zinc blende GaN with Ca on 16.7% of the cation sites and Nb on 8.33% of the cation sites, stress-free, one quasi-random Ga36Ca8Nb4N48 cell | PBEsol (remark: not checked against measurements) | energy relative to the wurtzite phase 82.8 meV per formula unit
layered hexagonal (held flat) BeO with Mg on 41.7% of the cation sites, stress-free, one quasi-random Be28Mg20O48 cell | LDA (remark: not checked against measurements) | energy relative to the wurtzite phase 168.6 meV per formula unit
zincblende Al0.75Sc0.25N containing substitutional Hf (2.08 at.%, cation basis) and C (2.08 at.%, anion basis), stress-free, one quasi-random Al35Sc12HfCN47 cell | PBEsol (remark: not checked against measurements) | energy relative to the wurtzite phase 99.7 meV per formula unit
layered hexagonal (held flat) Al0.67Sc0.33N with Zn on 2.08% of the cation sites and Ti on 2.08% of the cation sites, stress-free, one quasi-random Al30Sc16TiZnN48 cell | HSE06 on r2SCAN+rVV10 geometries (remark: not checked against measurements) | energy relative to the wurtzite phase 62.5 meV per formula unit
zinc blende AlN with Ga on 4.17% of the cation sites and Y on 4.17% of the cation sites, stress-free, one quasi-random Al44Ga2Y2N48 cell | PBEsol (remark: not checked against measurements) | energy relative to the wurtzite phase 47.6 meV per formula unit
zinc blende GaN with Zn on 12.5% of the cation sites and Ge on 12.5% of the cation sites, stress-free, one quasi-random Ga36Zn6Ge6N48 cell | PBEsol (remark: not checked against measurements) | energy relative to the wurtzite phase -21.3 meV per formula unit
rocksalt (RS) Al0.75Sc0.25N supercell with substitutional doping of 8.33 Ti per 100 cations and 8.33 C per 100 anions, stress-free, one quasi-random Al32Sc12Ti4C4N44 cell | PBEsol (remark: the same calculation in r2SCAN+rVV10 missed its lab check) | energy relative to the wurtzite phase 34.8 meV per formula unit
zinc blende AlN with Mg on 12.5% of the cation sites and Hf on 12.5% of the cation sites, stress-free, one quasi-random Al36Mg6Hf6N48 cell | LDA (remark: not checked against measurements) | energy relative to the wurtzite phase 39.6 meV per formula unit
ZnO, layered hexagonal, buckling suppressed by constraint, Ce dopant on 4.17% and compensating V_cation on 4.17% of cation sites, stress-free, one quasi-random Zn44Ce2O48 cell | LDA (remark: not checked against measurements) | energy relative to the wurtzite phase 128.4 meV per formula unit
magnesium and germanium co-doped zinc blende AlN, 8.33 at.% Mg and 8.33 at.% Ge on the cation sublattice, stress-free, one quasi-random Al40Mg4Ge4N48 cell | HSE06 on r2SCAN+rVV10 geometries (remark: not checked against measurements) | energy relative to the wurtzite phase 31.4 meV per formula unit
AlN in the flat-layer P6_3/mmc-type hexagonal structure (planarity imposed), with Mg on 4.17% and Ge on 4.17% of cation sites, stress-free, one quasi-random Al44Mg2Ge2N48 cell | PBEsol (remark: not checked against measurements) | energy relative to the wurtzite phase 195.0 meV per formula unit
Ca-doped layered hexagonal ZnO (16.7% of cation sites, layers held flat), stress-free, one quasi-random Zn40Ca8O48 cell | LDA (remark: not checked against measurements) | energy relative to the wurtzite phase 90.1 meV per formula unit
layered hexagonal (held flat) Al0.67Sc0.33N with As on 2.08% of the anion sites, stress-free, one quasi-random Al32Sc16N47As cell | HSE06 on r2SCAN+rVV10 geometries (remark: not checked against measurements) | energy relative to the wurtzite phase 126.1 meV per formula unit
(Li, P)-codoped AlN in the rocksalt structure (12.5% and 12.5% of cation sites, respectively), stress-free, one quasi-random Al36Li6P6N48 cell | r2SCAN+rVV10 (remark: this method missed its lab check) | energy relative to the wurtzite phase 206.4 meV per formula unit
Ca-doped rocksalt ZnO with 41.7% of the cation sites substituted, stress-free, one quasi-random Zn28Ca20O48 cell | PBEsol (remark: the same calculation in r2SCAN+rVV10 missed its lab check) | energy relative to the wurtzite phase 13.2 meV per formula unit
rock salt AlN with As on 4.17% of the anion sites, stress-free, Al48N46As2 cell | r2SCAN+rVV10 (remark: this method missed its lab check) | energy relative to the wurtzite phase 430.9 meV per formula unit